Q: What does r²SCAN give for a neutral zinc-on-selenium antisite (ZnSe) (site 1 of 3) in Cd2Zn4S3Se3 in P3m1, trigonal (48-atom supercell)?
A: The average outward displacement of the defect's nearest neighbors is 0.049 Å and the maximum host-atom displacement is 0.142 Å.

Q: What does r²SCAN give for a neutral silicon vacancy defect (VSi) (next to 2 C and 2 Ge) in SnSi7C2Ge6 in Imm2, orthorhombic (32-atom supercell)?
A: The average outward displacement of the defect's nearest neighbors is 0.151 Å and the maximum host-atom displacement is 0.457 Å.

Q: What does r²SCAN give for a neutral silicon vacancy defect (VSi) (next to 4 Hf, 1 Nb and 4 Si) in HfTiNbSi6 in Cm, monoclinic (36-atom supercell)?
A: The average outward displacement of the defect's nearest neighbors is 0.026 Å and the maximum host-atom displacement is 0.126 Å.

Task: estimate the r²SCAN result for a neutral palladium-on-hafnium antisite (PdHf) (next to 6 Hf, 4 Pd and 5 Si) in Hf3PdNiSi3 in Amm2, orthorhombic (48-atom supercell).
Answer: average outward displacement of the defect's nearest neighbors -0.005 Å and maximum host-atom displacement 0.121 Å

Q: What does r²SCAN give for a neutral Ga vacancy in InGa2AlSb4 in P-4m2 (32-atom cell)?
A: The average outward displacement of the defect's nearest neighbors is -0.248 Å and the maximum host-atom displacement is 0.298 Å.

Q: What does r²SCAN give for a neutral phosphorus-on-iridium antisite (PIr) in IrPTe in P2_13, cubic (24-atom supercell)?
A: The average outward displacement of the defect's nearest neighbors is 0.081 Å and the maximum host-atom displacement is 0.106 Å.

Q: What does r²SCAN give for a neutral P-on-As antisite (site 2 of 4) in In6NPAs4 in C2 (36-atom cell)?
A: The average outward displacement of the defect's nearest neighbors is -0.058 Å and the maximum host-atom displacement is 0.074 Å.

Q: What does r²SCAN give for a neutral strontium vacancy defect (VSr) (site 2 of 3) in Sr3Mn2FeO9 in P3m1, trigonal (45-atom supercell)?
A: The average outward displacement of the defect's nearest neighbors is 0.069 Å and the maximum host-atom displacement is 0.101 Å.

Q: What does r²SCAN give for a neutral niobium-on-zirconium antisite (NbZr) (site 1 of 2) in Zr3Nb2N5 in C2/m, monoclinic (30-atom supercell)?
A: The average outward displacement of the defect's nearest neighbors is 0.012 Å and the maximum host-atom displacement is 0.210 Å.

Q: What does r²SCAN give for a neutral nickel vacancy defect (VNi) (site 1 of 2) in MnNi6Zn in P-6m2, hexagonal (24-atom supercell)?
A: The average outward displacement of the defect's nearest neighbors is -0.017 Å and the maximum host-atom displacement is 0.114 Å.

Task: estimate the r²SCAN result for a neutral carbon-on-silicon antisite (CSi) (site 1 of 7) in ordered Ge1.5Si3.5C in P3m1, trigonal (48-atom supercell).
Answer: average outward displacement of the defect's nearest neighbors -0.268 Å and maximum host-atom displacement 0.372 Å

Q: What does r2SCAN+D3(BJ) give for a neutral carbon vacancy defect (Va_C) in V2CS2 in P-3m1, trigonal (35-atom supercell)?
A: The average outward displacement of the defect's nearest neighbors is 0.115 Å and the maximum host-atom displacement is 0.118 Å.